First-principles data

| crystal | space group | method | energy above hull [meV/atom] | cohesive energy [eV/atom] | density [g/cm³] | formation energy with spin-orbit coupling [eV/atom] |
|---|---|---|---|---|---|---|
| MnBaPoO6 | P312, #149 | r2SCAN | 47 | 4.51 | 5.94 | -1.710 |
| C6H4IN3 | Cmce, #64 | r²SCAN+rVV10 | 406 | 4.92 | 2.28 | 0.187 |